First-principles data

[HSE06 with spin-orbit coupling] BeHfTe (Cmcm): theoretical band gap = 0.00 eV
[r2SCAN meta-GGA] Sr3(BO3)P (P63/mmc, #194): theoretical band gap = 2.57 eV